## amorphous ternary oxide containing gallium and zinc in a mole ratio of 5 to 1, Ga atom (bonded to 5 O at 1.85 to 2.21 Å), sample 5, generated by quenching, no defect introduced
r²SCAN with semicore states results
remark: such values missed their lab check; a learned potential made the glass
NQCC C_Q for Ga-71: -24.5 MHz

## amorphous In-Ga oxide (In:Ga = 1:5), Ga atom (neighbours O at 1.82, 1.83, 1.83 and 1.84 Å; nearest metal Ga at 2.83 Å; 2.02 Å from the defect) at an O vacancy (charge +2; the missing O was bonded to 3 Ga; nearest metals Ga at 2.0 Å, Ga at 2.0 Å, Ga at 2.3 Å, Ga at 2.8 Å and Ga at 3.0 Å)
r2SCAN meta-GGA results
remark: such values missed their lab check; a learned potential made the glass
NQCC C_Q for Ga-71: 23.6 MHz
quadrupolar asymmetry parameter ηQ: 0.62

## amorphous ternary oxide containing gallium and zinc in a mole ratio of 2 to 1, Ga atom (bonded to 4 O at 1.81 to 1.88 Å) (the lower in coupling of 2 such), sample 5, generated by quenching, no defect introduced
r²SCAN with semicore states results
remark: such values missed their lab check; a learned potential made the glass
NQCC C_Q for Ga-71: 10.9 MHz

## non-crystalline Ga2O3, Ga atom (bonded to 4 O; 3.41 Å from the defect) at an O vacancy (charge 0; the missing O was bonded to 3 Ga; nearest metals Ga at 1.4 Å, Ga at 1.5 Å, Ga at 2.8 Å, Ga at 3.2 Å and Ga at 3.3 Å)
r2SCAN meta-GGA results
remark: such values missed their lab check; a learned potential made the glass
NQCC C_Q for Ga-71: 10.5 MHz
quadrupolar asymmetry parameter ηQ: 0.71

## amorphous In-Ga oxide (In:Ga = 1:2), Ga atom (bonded to 5 O; to 4 O without the defect; 2.60 Å from the defect) at interstitial H (charge +1; as a hydroxyl; nearest metals Ga at 2.5 Å, In at 2.6 Å, Ga at 2.6 Å, In at 2.7 Å and In at 2.9 Å)
HSE06 on r²SCAN geometries results
remark: such values missed their lab check; a learned potential made the glass
NQCC C_Q for Ga-71: 18.2 MHz